Calculated properties

formula	symmetry	theory	width of the photon-energy range with hyperbolic dispersion [eV]	⟨ε2^inter⟩ (800–2500 nm)
orthorhombic Sr2GaSn6	Amm2, No. 38	r²SCAN	0.00	39
orthorhombic Sn3Bi	Immm, No. 71	r²SCAN+rVV10	0.00	57
rhombohedral Zr4C3N	R-3m, No. 166	r²SCAN	0.00	14
orthorhombic La2Ni4Zn5	Fmmm, No. 69	r²SCAN	0.00	41